DFT results

When LaAsO₃ (space group No. 14) is calculated with DD-r2SCANH with spin-orbit coupling, the DD-r²SCANH direct–fundamental gap difference Eg,dir − Eg is 0.15 eV. When InTa₇O₁₉ (space group No. 188) is calculated with DD-r2SCANH with spin-orbit coupling, the DD-r²SCANH direct–fundamental gap difference Eg,dir − Eg is 0.00 eV. When YO(NO₃) (space group No. 54) is calculated with DD-r2SCANH with spin-orbit coupling, the DD-r²SCANH direct–fundamental gap difference Eg,dir − Eg is 0.06 eV. When AgInS2 (space group Pna21) is calculated with DD-r2SCANH with spin-orbit coupling, the DD-r²SCANH direct–fundamental gap difference Eg,dir − Eg is 0.00 eV.